copper germanate (CuGeO3) (#14)
functional: r2SCAN+U
largest site-resolved magnetic moment: 0.71 μ_B
magnetic polarization J: 0.00 T
magnetic energy difference ΔE = E_other − E_FM (lowest-energy other order): -1 meV per magnetic atom